First-principles data

## Co3Pd (P-6m2), spin-restricted
PBEsol+SOC results
N(E) within ~0.2 eV of EF: 3.104 states/eV per atom
energy difference ΔE relative to the calculation started from ferromagnetic (FM) order: 280.5 meV per Co atom

## Ti2CoPd2Si4 (P-3m1)
MVS results
N(E) within ~0.2 eV of EF: 0.576 states/eV per atom

## FePtGa2 (P4/mmm), using the FeNiGa2 cell parameters
v2-sregTM results
N(E) within ~0.2 eV of EF: 0.304 states/eV per atom
average Fermi velocity: 4.125 10⁵ m/s
maximum spin magnetic moment on a single atom: 0.001 Bohr magnetons

## AuSn (P4/mmm)
DFT-PBEsol results
N(E) within ~0.2 eV of EF: 0.431 states/eV per atom
average Fermi velocity: 11.90 10⁵ m/s
modulus of rigidity (Hill average): 5.99 GPa
isotropic Young's modulus in the Voigt–Reuss–Hill (VRH) scheme: 17.58 GPa
elastic constant C11: 96.26 GPa
elastic constant C12: 89.33 GPa
observed: AuSn (δ, P63/mmc): Young's modulus 71 GPa (polycrystal, resonance)

## Rh2Co3 (I4/mmm)
OFR2 results
N(E) within ~0.2 eV of EF: 1.285 states/eV per atom
spin polarisation in the vicinity of the Fermi level: -25.44 %
maximum spin magnetic moment on a single atom: 1.748 Bohr magnetons

## AuAg (P21/m)
PBEsol+SOC results
N(E) within ~0.2 eV of EF: 0.264 states/eV per atom
average Fermi velocity: 11.19 10⁵ m/s

## LuZrSi2 (Amm2)
DFT-r2SCAN results
N(E) within ~0.2 eV of EF: 0.387 states/eV per atom
average Fermi velocity: 4.290 10⁵ m/s
modulus of rigidity (Hill average): 82.22 GPa
isotropic Young's modulus in the Voigt–Reuss–Hill (VRH) scheme: 201.6 GPa
νH: 0.226
polycrystalline longitudinal elastic wave velocity vl: 5.682 km/s

## discandium carbide (P-3m1)
HISS results
N(E) within ~0.2 eV of EF: 0.455 states/eV per atom
average Fermi velocity: 2.934 10⁵ m/s

## LuCdSn2 (P4/nmm)
HISS+SOC results
N(E) within ~0.2 eV of EF: 0.372 states/eV per atom

## Ag2CuAl4 (R-3m), on the lattice of Ni2CuAl4
HLE17 results
N(E) within ~0.2 eV of EF: 0.168 states/eV per atom

## Mo2CoPt2CuAl2 (P-4m2)
DFT-PBEsol results
N(E) within ~0.2 eV of EF: 1.052 states/eV per atom

## WNiCu (Cmmm)
DFT-PBEsol results
N(E) within ~0.2 eV of EF: 0.869 states/eV per atom

## VNbCN (C2/m), at p = 12 GPa
mBEEF results
N(E) within ~0.2 eV of EF: 0.353 states/eV per atom

## YPd5Al4 (P4/mmm), uniaxial [100] strain of +1.5%, laterally clamped
DFT-r2SCAN results
remark: doubtful
N(E) within ~0.2 eV of EF: 0.373 states/eV per atom

## Rh2Co (C2/m), +1.5% uniaxial strain along [010]
DFT-PBEsol results
N(E) within ~0.2 eV of EF: 1.415 states/eV per atom
spin polarisation in the vicinity of the Fermi level: 11.78 %
maximum spin magnetic moment on a single atom: 1.857 Bohr magnetons
elastic strain energy: 2.950 meV atom⁻¹
uniaxial stress (+ tensile, − compressive): 4.955 GPa

## HfAu4Hg (C2/m)
DFT-HSE06 results
N(E) within ~0.2 eV of EF: 0.281 states/eV per atom

## Ti6CSe2 (C2/m), ε_biax = -3.6% in the (001) plane, all other strains zero
rMS-RPBEl results
N(E) within ~0.2 eV of EF: 0.586 states/eV per atom

## La3Ru2Ge3 (C2/m), biaxially strained by +1% in the (010) plane
DFT-PBEsol results
N(E) within ~0.2 eV of EF: 0.568 states/eV per atom
elastic strain energy: 1.963 meV atom⁻¹
avg. in-plane stress (+ = tension): 1.382 GPa

## Ba2Cu2PAs (P-6m2)
OFR2 results
N(E) within ~0.2 eV of EF: 0.128 states/eV per atom

## Cu3In (Pmmn)
r²SCAN+SOC results
N(E) within ~0.2 eV of EF: 0.326 states/eV per atom

## PtZn2Ge (P63/mmc), biaxially strained by +3% in the (0001) plane
DFT-PBEsol results
N(E) within ~0.2 eV of EF: 0.185 states/eV per atom
elastic strain energy: 26.52 meV atom⁻¹
avg. in-plane stress (+ = tension): 8.467 GPa

## L12 AgCu3
optB86b-vdW results
remark: doubtful: the k-mesh, or the interpolation on it, may be too coarse
N(E) within ~0.2 eV of EF: 0.339 states/eV per atom
average Fermi velocity: 8.943 10⁵ m/s

## Au5Pd2Zn (I4/mmm)
DFT-PBEsol results
N(E) within ~0.2 eV of EF: 0.385 states/eV per atom

## Sc2FeVO6 (R3)
DFT-r2SCAN results
remark: doubtful
N(E) within ~0.2 eV of EF: 0.555 states/eV per atom